First-principles data

optB88-vdW gives Hf4 S1 Se3 Ta4 (I4mm, tetragonal) (remark: doubtful: it includes the strain energy of another functional's geometry) an E_form of -0.83 eV atom⁻¹.

PBEsol predicts that Mg3 O4 Zn1 (I4/mmm, tetragonal) has an E_form of -2.42 eV atom⁻¹.

optB88-vdW predicts that Ge1 I2 S1 Sr4 (P2/m, monoclinic) has an E_form of -1.66 eV atom⁻¹.

PET-MAD-S 1.6 (machine-learned potential) gives Br4 Cl1 I1 In4 Rb2 (Cmmm, orthorhombic) an E_form of -1.20 eV atom⁻¹.

SCAN+rVV10 gives potassium aluminate (KAlO2) (P6_3/mmc, hexagonal) an E_form of -2.74 eV atom⁻¹. In the lab, KAlO2 (Pbca) shows a formation enthalpy of -1141 kJ/mol (298 K).

PET-OMat-S (machine-learned potential) predicts that Cd1 S1 Se3 Zn3 (Cm, monoclinic) has an E_form of -0.70 eV atom⁻¹.

vdW-DF-C09 predicts that As4 In5 N1 (Imm2, orthorhombic) has an E_form of -0.12 eV atom⁻¹.

r2SCAN+rVV10 gives Mo1 S6 Se2 Sn3 (P3m1, trigonal) an E_form of -0.53 eV atom⁻¹.

PBEsol gives H1 Rb1 Sb1 Sc1 (P3m1, trigonal) an E_form of -0.45 eV atom⁻¹.

r2SCAN+D3(BJ)-ATM predicts that Bi8 Pd1 Rh3 (C2/m, monoclinic) has an E_form of -0.16 eV atom⁻¹.

LDA gives Cl1 Cs1 Li2 Te1 (I4mm, tetragonal) an E_form of -1.46 eV atom⁻¹.

r²SCAN gives Cu2 O4 Sr1 (Pmna, orthorhombic) an E_form of -1.43 eV atom⁻¹.

r²SCAN gives As1 Nb2 Sb2 Ta1 (Imm2, orthorhombic) an E_form of -0.31 eV atom⁻¹.

LDA predicts that Cl2 Nb1 Se2 (C2/m, monoclinic) (remark: doubtful: it includes the strain energy of another functional's geometry) has an E_form of -1.06 eV atom⁻¹.

PBEsol gives HgZn3S3Te (R3m) an E_form of -0.52 eV atom⁻¹.

OFR2 gives BaAuIn2Ge (I4mm) an E_form of -0.58 eV atom⁻¹.

SevenNet-0 (machine-learned potential) predicts that Pb2BO3Br (P321) has an E_form of -1.71 eV atom⁻¹.

PET-MAD-S 1.6 (machine-learned potential) gives Al1 Hf1 Ir2 Sr1 (I-4m2, tetragonal) an E_form of -0.78 eV atom⁻¹.

SCAN+rVV10 predicts that Ba1 Li4 Sb2 (R-3m, rhombohedral) has an E_form of -0.88 eV atom⁻¹.

r2SCAN+D3(BJ) predicts that Ag1 Al1 Ge1 O4 (I-4, tetragonal) (remark: doubtful: it includes the strain energy of another functional's geometry) has an E_form of -1.97 eV atom⁻¹.

PBEsol gives cubic CaHfF6 (remark: doubtful: two programs disagree under PBEsol) an E_form of -3.92 eV atom⁻¹.

HSE06 predicts that Ag2 Cd1 S4 Sn1 (I-42m, tetragonal) has an E_form of -0.44 eV atom⁻¹. When Ag2 Cd1 S4 Sn1 (phase not stated) is measured, the formation enthalpy is -383.3 kJ/mol (298 K).

PBEsol predicts that Al5 As3 P1 Sb1 (R3m, rhombohedral) has an E_form of -0.37 eV atom⁻¹.

PBEsol predicts that CdHg3Te4 (R3m) has an E_form of -0.20 eV atom⁻¹.

PBEsol+D3(BJ) predicts that Bi1 Br3 Cl3 Hg1 Rb1 (P1, triclinic) (remark: doubtful: it includes the strain energy of another functional's geometry) has an E_form of -1.14 eV atom⁻¹.

revTPSS gives Al3 Ga1 In1 N5 (Imm2, orthorhombic) (remark: doubtful: it includes the strain energy of another functional's geometry) an E_form of -0.89 eV atom⁻¹.

PBEsol predicts that Ag6 Al1 In1 (P4/mmm, tetragonal) has an E_form of -0.07 eV atom⁻¹.

r²SCAN gives CaMoO4 (I41/amd) an E_form of -2.75 eV atom⁻¹. In experiments on CaMoO4 (I41/a), the formation enthalpy is -1546.8 kJ/mol (298 K).

r2SCAN+rVV10 gives Mg4 N6 Nb1 Ta1 (C2, monoclinic) an E_form of -1.32 eV atom⁻¹.

r2SCAN+rVV10 gives Mo1 Se8 Ti1 W2 (Pmm2, orthorhombic) an E_form of -0.75 eV atom⁻¹.

r²SCAN gives Ca3 Co6 Lu2 Y1 (Cmmm, orthorhombic) an E_form of 0.30 eV atom⁻¹.

LAK gives Al1 In4 P4 Sb1 (R3m, rhombohedral) (remark: doubtful: it includes the strain energy of another functional's geometry) an E_form of -0.43 eV atom⁻¹.